crystal; symmetry; functional; volume [Å³ per atom]
cubic Ba₂TiSnO₆; Fm-3m; optB86b-vdW; 13